Compound, Symmetry, Case, Theory, Remark, Result
Ru (elemental ruthenium), -, "monocrystalline with (10-11) top facet, current flow in the plane of that facet and normal to [-12-10], zero surface specularity", r2SCAN + a Boltzmann size-effect model, -, thin-film resistivity at 295 K and 5 nm thickness 10.9 micro-ohm cm; thin-film resistivity at 295 K and 10 nm thickness 8.35 micro-ohm cm; thin-film resistivity at 295 K and 20 nm thickness 7.03 micro-ohm cm
half-Heusler MgPdSb, -, "monocrystalline with (111) top facet, current flow in the plane of that facet and normal to [10-1], zero surface specularity", r2SCAN + a Boltzmann size-effect model, not checked against measurements; its bulk resistivity comes from a calculation that missed its lab check, thin-film resistivity at 295 K and 5 nm thickness 23.2 micro-ohm cm; thin-film resistivity at 295 K and 10 nm thickness 16.5 micro-ohm cm; thin-film resistivity at 295 K and 20 nm thickness 13.2 micro-ohm cm
cubic Laves phase Al2Ca, -, "monocrystalline with (110) top facet, current flow in the plane of that facet and normal to [1-10], zero surface specularity", r2SCAN + a Boltzmann size-effect model, not checked against measurements; its bulk resistivity comes from a calculation that missed its lab check, thin-film resistivity at 295 K and 5 nm thickness 25.5 micro-ohm cm; thin-film resistivity at 295 K and 10 nm thickness 17.5 micro-ohm cm; thin-film resistivity at 295 K and 20 nm thickness 13.4 micro-ohm cm
L12 NbZn3, -, "orientation-averaged, single crystal, diffuse surface scattering (p = 0)", r2SCAN + spin-orbit coupling + a Boltzmann size-effect model, not checked against measurements; its bulk resistivity comes from a calculation that missed its lab check, thin-film resistivity at 295 K and 5 nm thickness 25.6 micro-ohm cm; thin-film resistivity at 295 K and 10 nm thickness 18.8 micro-ohm cm; thin-film resistivity at 295 K and 20 nm thickness 15.1 micro-ohm cm; thin-film resistivity at 295 K and 50 nm thickness 12.9 micro-ohm cm
cubic Ga1 Li2 Pd1, "F-43m, #216", "monocrystalline with (001) top facet, current flow along [110], zero surface specularity", r2SCAN + a Boltzmann size-effect model, not checked against measurements; its bulk resistivity comes from a calculation that missed its lab check, thin-film resistivity at 295 K and 5 nm thickness 18.1 micro-ohm cm; thin-film resistivity at 295 K and 10 nm thickness 13.4 micro-ohm cm; thin-film resistivity at 295 K and 20 nm thickness 10.9 micro-ohm cm
delta-AuSn, "P63/mmc, #194", "orientation-averaged, single crystal, diffuse surface scattering (p = 0)", r2SCAN + spin-orbit coupling + a Boltzmann size-effect model, not checked against measurements; its bulk resistivity comes from a calculation that missed its lab check, thin-film resistivity at 295 K and 5 nm thickness 24.1 micro-ohm cm; thin-film resistivity at 295 K and 10 nm thickness 18.6 micro-ohm cm; thin-film resistivity at 295 K and 20 nm thickness 15.7 micro-ohm cm; thin-film resistivity at 295 K and 50 nm thickness 14.0 micro-ohm cm
tetragonal Au2 Y1, "I4/mmm, #139", "orientation-averaged, single crystal, diffuse surface scattering (p = 0)", r2SCAN + spin-orbit coupling + a Boltzmann size-effect model, not checked against measurements; its bulk resistivity comes from a calculation that missed its lab check, thin-film resistivity at 295 K and 5 nm thickness 28.1 micro-ohm cm; thin-film resistivity at 295 K and 10 nm thickness 20.6 micro-ohm cm; thin-film resistivity at 295 K and 20 nm thickness 16.5 micro-ohm cm; thin-film resistivity at 295 K and 50 nm thickness 14.0 micro-ohm cm
Mg2Cu3Si, P63/mmc, "(10-10) top surface, current along [-12-10], single crystal with fully diffuse surfaces", r2SCAN + a Boltzmann size-effect model, not checked against measurements; its bulk resistivity comes from a calculation that missed its lab check, thin-film resistivity at 295 K and 5 nm thickness 19.4 micro-ohm cm; thin-film resistivity at 295 K and 10 nm thickness 15.5 micro-ohm cm; thin-film resistivity at 295 K and 20 nm thickness 13.1 micro-ohm cm